## amorphous InGaZnO4 of low density (5.53 g/cm³), Ga atom (bonded to 4 O and 1 H; to 4 O without the defect; 1.96 Å from the defect) at interstitial H (charge -1; as H on metal; nearest metals Zn at 1.6 Å, Ga at 2.0 Å, Zn at 3.0 Å, Zn at 3.1 Å and In at 3.2 Å)
LAK on r2SCAN geometries results
remark: such values missed their lab check; a learned potential made the glass; usually not the lowest form at this charge
⁷¹Ga quadrupole coupling constant (C_Q): -23.6 MHz